Simulation summary

Formula & Space group & Functional & net spin moment [μ_B/atom] \\
\hline
Ti2VMn & No. 225 & revTPSS & 0.00 \\
Nb2Ni3P4 & P-3m1 & r2SCAN+rVV10 & 0.00 \\